Simulation summary

| compound | symmetry | system | method | remark | semilocal electron affinity [eV] | semilocal ionisation energy [eV] |
|---|---|---|---|---|---|---|
| CsK₂HoP₂O₈ | P3̄m1 | (0001) slab | r²SCAN+rVV10 | 4f levels left out | -0.17 | 5.68 |
| Ga₂InAg₃Te₆ | I4̄ | (110) slab | r²SCAN+rVV10 | - | 4.28 | 5.13 |